Calculated properties

r2SCAN predicts that Co3PtSi4 [R3] has a bulk resistivity at room temperature of 44.7 μΩ-cm. r2SCAN predicts that Sr2Pd [I4/mmm] has a bulk resistivity at room temperature of 19.7 μΩ-cm.